[ZnI(H2O)5]+ in aqueous media, octahedral structure, 2S + 1 = 1 by ωB97M-V/SMD//B3LYP-D4 with 12 explicit outer waters -> total intrinsic atomic orbital charge on the outer waters 0.42 e